Computed values

transition-state theory on RPBE//r²SCAN+rVV10 predicts that the reaction SiH2Cl* → SiH2* + Cl* (decomposition of an adsorbed fragment; the group's Cl moves to a surface Ge atom that is three or more bonds from its site, and its Si atom bonds to a surface Ge atom that is two bonds from its site) at the two atoms of one dimer (Ge-SiH2Cl and Ge-Cl) on otherwise clean Si(001)-(2×1) with all first-layer atoms being Ge (surface supercell of 2.36 nm²) (remark: r2SCAN+rVV10 missed its lab check on barriers; a state with two lone dangling bonds may have a lower, spin-polarized form) has a log10 of the rate constant of crossing the barrier in s⁻¹ (400 °C) of 4.0, a log10 of the rate constant of crossing the barrier in s⁻¹ (600 °C) of 5.8, a log10 of the rate constant of crossing the barrier in s⁻¹ (800 °C) of 6.9 and a log10 of the rate constant of crossing the barrier in s⁻¹ (1000 °C) of 7.7.
transition-state theory on RPBE//r²SCAN+rVV10 predicts that the reaction HfCl3* → HfCl2* + Cl* (further dissociation; following HfCl4 → HfCl3* + Cl*; the grafted Hf is bonded to two Ge of the surface) on adsorbate-free Ge(100) reconstructed p(2×2) with buckled dimers (surface supercell of 1.28 nm²) (remark: not checked against measurements) has a log10 of the rate constant of crossing the barrier in s⁻¹ (100 °C) of -7.9, a log10 of the rate constant of crossing the barrier in s⁻¹ (200 °C) of -3.5, a log10 of the rate constant of crossing the barrier in s⁻¹ (300 °C) of -0.6 and a log10 of the rate constant of crossing the barrier in s⁻¹ (400 °C) of 1.4.
transition-state theory on ωB97M-V//r²SCAN+rVV10 predicts that the reaction Si-H* + SiCl4 → Si-SiCl3* + HCl (ligand exchange on a hydrogen-ended surface) on Si(100)-(2×1), with one H on each dimer atom (1.18 nm² cell) (remark: not checked against measurements) has a log10 of the rate constant of crossing the barrier in s⁻¹ (from the adsorbed state, 300 °C) of -5.9 and a log10 of the rate constant of crossing the barrier in s⁻¹ (from the adsorbed state, 400 °C) of -3.1.
transition-state theory on RPBE//r²SCAN+rVV10 predicts that the reaction O-H* + O-Si(nPr)Cl2* → (O)2Si(nPr)Cl* + HCl (later ligand exchange; following O-H* + Si(nPr)Cl3 → O-Si(nPr)Cl2* + HCl; the grafted Si is bonded to one O of the surface) on OH-terminated amorphous SiO2 (4.1 OH/nm²) (surface supercell of 1.45 nm²) (remark: r2SCAN+rVV10 missed its lab check on barriers; a higher saddle may lie on the way; one patch of a glass that a learned potential made) has a log10 of the rate constant of crossing the barrier in s⁻¹ (100 °C) of -5.5, a log10 of the rate constant of crossing the barrier in s⁻¹ (200 °C) of -1.9, a log10 of the rate constant of crossing the barrier in s⁻¹ (300 °C) of 0.4 and a log10 of the rate constant of crossing the barrier in s⁻¹ (400 °C) of 2.1.
transition-state theory on r²SCAN+rVV10 predicts that the reaction N-H* + Ta(NtBu)(NEt2)3 → N-Ta(NtBu)(NEt2)2* + HNEt2 (first ligand exchange) on β-Si3N4(0001) bearing 6.0 NH2 groups and 6.0 NH groups per nm² (surface supercell of 1.50 nm²) (remark: this method missed its lab check on barriers) has a log10 of the rate constant of crossing the barrier in s⁻¹ (from the adsorbed state, 100 °C) of -4.5, a log10 of the rate constant of crossing the barrier in s⁻¹ (from the adsorbed state, 200 °C) of -0.9, a log10 of the rate constant of crossing the barrier in s⁻¹ (from the adsorbed state, 300 °C) of 1.5 and a log10 of the rate constant of crossing the barrier in s⁻¹ (from the adsorbed state, 400 °C) of 3.2.
transition-state theory on rev-vdW-DF2//r²SCAN+rVV10 predicts that the reaction NH2* → NH* + H* (decomposition of an adsorbed fragment; the group's H moves to a surface Si atom that is two bonds from its site) at two neighbouring top atoms (Si-NH2 and bare Si) on 4H-SiC (0001) surface with the remaining sites H-covered (surface supercell of 0.98 nm²) (remark: r2SCAN+rVV10 missed its lab check on barriers) has a log10 of the rate constant of crossing the barrier in s⁻¹ (1100 °C) of 7.1, a log10 of the rate constant of crossing the barrier in s⁻¹ (1350 °C) of 8.0 and a log10 of the rate constant of crossing the barrier in s⁻¹ (1600 °C) of 8.6.
transition-state theory on rev-vdW-DF2//r²SCAN+rVV10 gives the etch step *WOCl + *Cl → WOCl2(g) (the W is an adatom, and takes Cl from the terrace) on W(110) with 5.3 Cl/nm² on the terrace (cell area 1.13 nm²) (remark: not checked against measurements; the products lie above the transition state) a log10 of the rate constant of crossing the barrier in s⁻¹ (25 °C) of -2.0, a log10 of the rate constant of crossing the barrier in s⁻¹ (250 °C) of 4.6 and a log10 of the rate constant of crossing the barrier in s⁻¹ (600 °C) of 8.0.
transition-state theory on RPBE//r²SCAN+rVV10 predicts that the reaction O-AlMe2* → O-Al(CH2)* + CH4 (hydrogen transfer between ligands; following O-H* + AlMe3 → O-AlMe2* + CH4; the grafted Al is bonded to one O and one OH of the surface) on α-Al2O3(0001), hydroxylated, 15.3 bridging OH groups/nm² (surface supercell of 1.37 nm²) (remark: not checked against measurements; a lower path may exist) has a log10 of the rate constant of crossing the barrier in s⁻¹ (100 °C) of -24.6, a log10 of the rate constant of crossing the barrier in s⁻¹ (200 °C) of -16.7, a log10 of the rate constant of crossing the barrier in s⁻¹ (300 °C) of -11.5 and a log10 of the rate constant of crossing the barrier in s⁻¹ (400 °C) of -7.9.
transition-state theory on rev-vdW-DF2//r²SCAN+rVV10 gives the etch step *TiF2 + *F → TiF3(g) (the Ti is an adatom, and takes F from the terrace) on Ti(0001) with 0.8 F/nm² on the terrace (cell area 1.19 nm²) (remark: not checked against measurements; its electronic state is in doubt; r2SCAN+rVV10's magnetism here may be an artefact; the products lie above the transition state) a log10 of the rate constant of crossing the barrier in s⁻¹ (25 °C) of 1.8, a log10 of the rate constant of crossing the barrier in s⁻¹ (250 °C) of 6.6 and a log10 of the rate constant of crossing the barrier in s⁻¹ (600 °C) of 9.2.
transition-state theory on r²SCAN+rVV10 predicts that the reaction SiH4(g) → SiH3* + H* (dissociative adsorption; SiH3 goes to the Si atom and H to the Ga atom) at the two atoms of one dimer (bare Si and bare Ga) on bare silicon (001) wafer surface, 2×1 reconstructed (surface supercell of 2.36 nm²) (remark: this method missed its lab check on barriers; a lower path may exist) has a log10 of the rate constant of crossing the barrier in s⁻¹ (from the adsorbed state, 800 °C) of 9.4 and a log10 of the rate constant of crossing the barrier in s⁻¹ (from the adsorbed state, 1000 °C) of 9.9.
transition-state theory on r²SCAN+rVV10 gives the reaction N2H4(g) → N2H3* + H* (dissociative adsorption; N2H3 goes to the Al rest atom and H to the Al adatom) at an adatom and the nearest rest atom (bare Al and bare Al) on clean AlN(0001) with a 2×2 Al-adatom reconstruction (surface supercell of 1.00 nm²) (remark: this method missed its lab check on barriers) a log10 of the rate constant of crossing the barrier in s⁻¹ (from the adsorbed state, 1100 °C) of 11.4, a log10 of the rate constant of crossing the barrier in s⁻¹ (from the adsorbed state, 1350 °C) of 11.8 and a log10 of the rate constant of crossing the barrier in s⁻¹ (from the adsorbed state, 1600 °C) of 12.0.
transition-state theory on rev-vdW-DF2//r²SCAN+rVV10 gives the reaction O-H* + TiCl4 → O-TiCl3* + HCl (first ligand exchange) on hydroxylated anatase TiO2(001), with 4.7 terminal OH per nm² (1.28 nm² cell) (remark: r2SCAN+rVV10 missed its lab check on barriers; a more strongly bound state lies off this path; other bonds change too; the products lie above the transition state) a log10 of the rate constant of crossing the barrier in s⁻¹ (from the adsorbed state, 100 °C) of 11.2, a log10 of the rate constant of crossing the barrier in s⁻¹ (from the adsorbed state, 200 °C) of 11.5, a log10 of the rate constant of crossing the barrier in s⁻¹ (from the adsorbed state, 300 °C) of 11.7 and a log10 of the rate constant of crossing the barrier in s⁻¹ (from the adsorbed state, 400 °C) of 11.9.